DFT results

FeRu4Zn2Ge [P4/mmm]; r²SCAN; atomic volume: 13.2 Å³ per atom